With r2SCAN, we obtain for a Zn atom (bonded to 4 O; 3.59 Å from the defect) at an O vacancy (charge +2; the missing O was bonded to 3 In; nearest metals In at 2.3 Å, In at 2.5 Å, In at 2.7 Å, In at 3.2 Å and Ga at 3.5 Å) in amorphous InGaZnO4 (cooled at 270 K/ps) (remark: such values missed their lab check; a learned potential made the glass) a quadrupole coupling C_Q of ⁶⁷Zn of 24.2 MHz and a field-gradient asymmetry η of 0.43.